{"compound": "Ac2MnO2Se2", "space_group": "P-1, #2", "system": "neutral Se vacancy, 28-atom cell, chemical potentials of the pure elements", "method": "DFT (r2SCAN)", "energy of formation [eV]": 4.59}